At the DFT-PBEsol level, As substituting for Se in wurtzite ZnSe (P63mc) (5.56% As) (remark: doubtful) shows a M_tot per cell of 0.209 Bohr magnetons and a maximum site-projected spin moment of 0.029 Bohr magnetons.
According to DFT-PBEsol, a (010)-oriented AlIn4P3Sb2 surface (Cm) (8.5 Å thin film) has an electron affinity χ of 3.96 eV.
According to HSE06@PBE, a (11-20)-oriented AlIn2Sb3 surface (P3m1) (9.1 Å thin film) has a calculated minimum direct band gap of 1.577 eV.
According to DFT-PBEsol, a neutral Ti vacancy in ZrTiN2 (P4/mmm) (relative to the pure elements, supercell of 32 atoms) has a formation energy of 3.15 eV.
At the PET-OMat-S (machine-learned potential) level, ScBC (P6_3/mmc) shows a volume per atom of 9.0 Å³ per atom.
According to PBE+D3(BJ), a free-standing 2D crystal of VMoS4 (Pmmn) (layer count 2) has a calculated E_gap of 0.00 eV.
At the PBE0@PBE level, a (110) slab of InP (approximately 8 Å thick, with N on the outermost P sites) shows a calculated E_gap of 0.84 eV.
According to DFT (LDA), ZnCoFeCr (F-43m) has a net magnetic moment μ of 1.62 Bohr magnetons per atom.
At the PBE+D3(BJ) level, a free-standing 2D crystal of 3R-NbSe2 (layer count 2) shows a mean distance to the closest neighbouring atom of 2.594 Å, a height difference Δz between the highest and lowest atoms of 9.620 Å and an average spacing between neighboring layers of 6.247 Å.
At the DFT (LDA) level, a (111) slab of CdMg3 (approximately 8 Å thick, with Bi on the outermost Cd sites) shows an electron work function of 4.03 eV.
According to DFT-PBEsol, Cd2P3Cl (C2/c) has a formation energy per atom of -0.36 eV/atom.
According to DFT-PBEsol, Mg incorporated on the Al sublattice in InAlGaP3 (P3m1) (substituted fraction x = 1/4) has a calculated widest DOS gap near the Fermi level EF of 1.075 eV and a calculated E_gap (HOMO-LUMO) of 0.000 eV.
At the PBE+D4 level, neutral antisite Bi on the Se sublattice (3-fold site) in Bi3Te2Se (P3m1) (cell size N_atoms = 36) shows a calculated E_gap (HOMO-LUMO) of 0.000 eV.
According to r2SCAN+rVV10, a free-standing 2D crystal of CdI2-type MgCl2 (layer count 2) has an electron affinity χ of 1.82 eV.
According to WC, a (100)-oriented Ga3PAs2 surface (Pmn2_1) (5.9 Å thin film) has an IP of 5.15 eV.
According to DFT-r2SCAN, a (001)-oriented Nb5CN4 surface (I4/m) (4.4 Å thin film) has a density of states within about 0.2 eV of the Fermi energy of 0.375 states/eV per atom.
At the HSE06@PBE level, a sheet of Ge2SSe (P21/m) (2 layers) shows an electron affinity χ of 3.33 eV.
At the DFT-PBE level, a neutral N vacancy (site 1 of 8) in GeSi5N8 (Pm) (relative to the pure elements, supercell of 28 atoms) (remark: doubtful: it includes the strain energy of another functional's geometry) shows a formation energy of 5.01 eV.
According to PBE+D3(BJ), Sn incorporated on the Cd sublattice in Zn2CdO3 (P3m1) (substituted fraction x = 1/4) (remark: doubtful: it includes the strain energy of another functional's geometry) has a substitution energy of -0.66 eV.
At the DFT-PBE level, a (001)-oriented SrN2 surface (I4/mmm) (12.6 Å thin film) shows a density of states within about 0.2 eV of the Fermi energy of 0.562 states/eV per atom.
According to PBE+D3(BJ), neutral antisite Se on the Te sublattice (next to 3 In) in GaIn3Te2Se2 (P3m1) (relative to the pure elements, supercell of 32 atoms) has a formation energy of -0.53 eV.
At the DFT-PBEsol level, O substituting for F in Cs2CuF6 (Fm-3m) (4.17% O) (remark: doubtful) shows a density of states within about 0.4 eV of the Fermi energy of 0.449 states/eV per atom, a spin polarization around the Fermi energy of 49.18 % and a M_tot per cell of 3.786 Bohr magnetons.
At the PW91 level, a (10-10)-oriented Ru2Rh surface (P-3m1) (11.7 Å thin film) shows a calculated E_gap of 0.00 eV.
At the HSE06@PBE level, a (11-20)-oriented SrBaNF surface (R3m) (5.8 Å thin film) shows an electron affinity χ of 1.66 eV.